Task: estimate the PBEsol result for the neutral Mo vacancy in MoPd$_{3}$ [I4/mmm, #139] (supercell size: 36 atoms, chemical potential limit: Mo-rich).
Answer: defect formation energy 1.12 eV

Task: estimate the r2SCAN+D3(BJ) result for a neutral native Bi interstitial in ikunolite (Bi$_{4}$S$_{3}$) [R$\bar{3}$m, #166] (supercell size: 28 atoms, chemical potential limit: Bi-rich).
Answer: defect formation energy 1.78 eV

Task: estimate the PBEsol result for a neutral Sc vacancy (site 1 of 3) in Sc3As2 [Pnma] (40-atom cell, As-rich).
Answer: defect formation energy 0.73 eV

Q: What does SCAN give for the neutral P vacancy (site 1 of 4) in ordered In$_{0.5}$Al$_{0.5}$P$_{0.5}$Sb$_{0.5}$ [Cm, #8] (32-atom cell, μ$_{i}$ = μ$_{i}$(pure element)) (remark: doubtful: it includes the strain energy of another functional's geometry)?
A: The defect formation energy is 2.34 eV.

Task: estimate the LDA result for a neutral Tl-on-Cs antisite defect in CsMgTlF$_{4}$ [I4mm, #107] (35-atom cell, μ$_{i}$ = μ$_{i}$(pure element)).
Answer: defect formation energy 2.62 eV

Task: estimate the mBEEF result for a neutral Al vacancy in KNaAl2Si2 [P4mm] (48-atom cell, from the pure elements) (remark: doubtful: it includes the strain energy of another functional's geometry).
Answer: defect formation energy 2.12 eV

Task: estimate the r2SCAN+D3(BJ)+SOC result for a neutral W-on-Ta antisite defect in Ta$_{2}$WMo$_{2}$Si$_{3}$ [C2/c, #15] (32-atom cell, μ$_{i}$ = μ$_{i}$(pure element)) (remark: doubtful: it includes the strain energy of another functional's geometry).
Answer: defect formation energy 0.88 eV

Task: estimate the r2SCAN result for the neutral Te vacancy (7-fold site) in K$_{3}$SiTe$_{3}$ [C2/m, #12] (28-atom cell, μ$_{i}$ = μ$_{i}$(pure element)).
Answer: defect formation energy 2.25 eV

Q: What does r2SCAN+SOC give for the neutral As vacancy (site 1 of 6) in ordered GaP$_{0.125}$As$_{0.75}$Sb$_{0.125}$ [Pm, #6] (32-atom cell, μ$_{i}$ = μ$_{i}$(pure element)) (remark: doubtful: it includes the strain energy of another functional's geometry)?
A: The defect formation energy is 3.22 eV.

Task: estimate the HSE06+D3(BJ) result for a neutral interstitial Li atom in AuInTe$_{2}$ [Pbcn, #60] (32-atom cell, μ$_{i}$ = μ$_{i}$(pure element)) (remark: doubtful: it includes the strain energy of another functional's geometry).
Answer: defect formation energy -0.47 eV

Q: What does r2SCAN give for the neutral Y vacancy in YNi$_{4}$In [F$\bar{4}$3m, #216] (24-atom cell, μ$_{i}$ = μ$_{i}$(pure element))?
A: The defect formation energy is 2.89 eV.

Task: estimate the HSE06 result for a neutral native O interstitial in Pb$_{2}$AlTaO$_{6}$ [Fm$\bar{3}$m, #225] (30-atom cell, μ$_{i}$ = μ$_{i}$(pure element)).
Answer: defect formation energy 2.19 eV

Task: estimate the MACE-MPA-0 (machine-learned potential) result for a neutral interstitial Ar atom in KNaTeBr$_{6}$ [P312, #149] (27-atom cell, μ$_{i}$ = μ$_{i}$(pure element)) (remark: doubtful).
Answer: defect formation energy 0.36 eV

Task: estimate the LDA result for a neutral Mg-on-Ag antisite defect in Mg$_{2}$Au$_{2}$Ag [P4/mbm, #127] (30-atom cell, μ$_{i}$ = μ$_{i}$(pure element)) (remark: doubtful: it includes the strain energy of another functional's geometry).
Answer: defect formation energy -0.90 eV

Task: estimate the PBEsol result for a neutral Ga-on-Cr antisite defect (site 1 of 2) in Cr$_{4}$AuGaC$_{2}$ [P$\bar{6}$m2, #187] (32-atom cell, μ$_{i}$ = μ$_{i}$(pure element)) (remark: doubtful).
Answer: defect formation energy 2.16 eV

Q: What does PBEsol give for a neutral native Sn interstitial in SnGe$_{5}$ [P$\bar{3}$m1, #164] (supercell size: 36 atoms, chemical potential limit: Sn-rich) (remark: doubtful: the cell, or its vacuum, may be too small for this result)?
A: The defect formation energy is 1.06 eV.